Calculations on magnesium dihydride in Pnma, orthorhombic with HSE06 (remark: doubtful: it includes the strain energy of another functional's geometry) yield a total energy with respect to the rutile-type structure of 85.51 meV atom⁻¹.